Computed values

Within PET-MAD-S 1.6 (machine-learned potential), SrPd4Ag [F-43m, #216] is found to have a formation energy of -0.37 eV per atom.